Computed values

PbS₃ (P2₁/m) / r2SCAN+rVV10 / lattice constant a: 5.626 Å / lattice constant b: 4.012 Å / lattice constant c: 9.355 Å / density: 4.947 g/cm³ / mean distance to the nearest neighbour: 2.288 Å / β of the conventional cell: 105.3 °
GaW₃C₂ (P6₃/mmc), at 4 GPa / r2SCAN meta-GGA / lattice constant a: 3.051 Å / lattice constant c: 18.18 Å / density: 14.62 g/cm³ / mean distance to the nearest neighbour: 2.223 Å / shortest distance from C to its first shell of neighbours: 2.102 Å / longest distance from C to its first shell of neighbours: 2.182 Å
SnZnCu₂S₃Se (Cc) / r2SCAN meta-GGA / lattice constant a: 10.93 Å / lattice constant b: 7.810 Å / lattice constant c: 7.783 Å / density: 4.862 g/cm³ / mean distance to the nearest neighbour: 2.318 Å / β of the conventional cell: 90.09 °
W₄HfSi₃C₈ (P3m1) / r2SCAN meta-GGA / lattice constant a: 3.165 Å / lattice constant c: 22.62 Å / density: 9.260 g/cm³ / mean distance to the nearest neighbour: 1.960 Å / shortest distance from C to its first shell of neighbours: 1.904 Å / longest distance from C to its first shell of neighbours: 2.211 Å